Simulation summary

At the r²SCAN+rVV10 level, orthorhombic WVZr [Imma] shows a heat of formation of -0.06 eV/atom.
According to r2SCAN, rhombohedral Co2FeSc(10-14) surface [R-3m] has a surface energy γ of 2.25 J/m².